When the gas-phase oxidative addition Rh(EtCp) + H2S → RhH(EtCp)(SH) is calculated with PBE0-D3(BJ)//ωB97X-D3(BJ) (remark: the same calculation in ωB97M-V missed its lab check on activation energies), the enthalpy change from the isolated reactants to the transition state of step 2 of 2 on the S = 1 surface at 298 K is -105.6 kJ mol⁻¹.

We ran ωB97M-V//ωB97X-D3(BJ) on the gas-phase reaction Hf(CH3O)(MeCp)2(CH3) + cyclo[OSiH2OSiH2OSiH2] → Hf(OSiH2OSiH2OSiH2CH3)(CH3O)(MeCp)2 (second reactant: a molecular model of a siloxane ring of three Si; surface modeled: silica) (remark: not checked against measurements; part of the path wasn't followed, so the barrier may be higher) and found that its enthalpy of activation at 298 K measured from the separated reactants along the singlet path is 79.0 kJ mol⁻¹.

When the gas-phase oxygen transfer Ru(CH3)Cp(CO) + N2O → RuO(CH3)Cp(CO) + N2 is calculated with PBE0-D3(BJ)//ωB97X-D3(BJ) (remark: the same calculation in ωB97M-V missed its lab check on activation energies; one step's saddle wasn't found in DFT; a far lower saddle may exist), the enthalpy change from the isolated reactants to the transition state of step 1 of 2 on the S = 1 surface at 298 K is 124.6 kJ mol⁻¹.

When the gas-phase ligand exchange WBr5 + Al(CH3)3 → W(CH3)Br4 + Al(CH3)2Br is calculated with ωB97M-V//ωB97X-D3(BJ) (ωB97X-V for some structures) (remark: not checked against measurements; part of the path wasn't followed, so the barrier may be higher; strong spin-orbit coupling is left out), the transition-state enthalpy at 298 K (relative to the separated reactants, doublet path) is -34.7 kJ/mol.

When the gas-phase ligand-exchange reaction RuOF₄ + Al(CH₃)₂Cl → RuOClF₃ + Al(CH₃)₂F is calculated with r2SCAN-D4//ωB97X-D3(BJ) (remark: not checked against measurements), the relative enthalpy ΔH of the singlet TS in step 1 of 2 at 298 K (separated reactants as zero) is -54.7 kJ mol⁻¹.

When the gas-phase protolysis MoCp2Cl2 + HI → MoCpCl2I + CpH is calculated with r2SCAN-D4//ωB97X-D3(BJ) (remark: the same calculation in ωB97M-V missed its lab check on activation energies), the enthalpy change from the isolated reactants to the transition state of step 1 of 2 on the S = 1 surface at 298 K is 82.1 kJ mol⁻¹.

When the gas-phase insertion Ru(CH3)Cp(CO)2 + SiF2 → Ru(SiF2CH3)Cp(CO)2 is calculated with ωB97M-V//ωB97X-D3(BJ) (remark: this method missed its lab check on activation energies; one step's saddle wasn't found in DFT), the relative enthalpy ΔH of the singlet TS in step 1 of 2 at 298 K (separated reactants as zero) is 84.8 kJ mol⁻¹.

We ran PBE0-D3(BJ)//ωB97X-D3(BJ) on the gas-phase ligand exchange Ir(cod)Cp + AlH3 → IrH(cod) + AlH2Cp (cod: 1,5-cyclooctadiene) (remark: not checked against measurements; one step's saddle wasn't found in DFT) and found that its relative enthalpy ΔH of the singlet TS in step 1 of 2 at 298 K (separated reactants as zero) is 15.8 kJ mol⁻¹.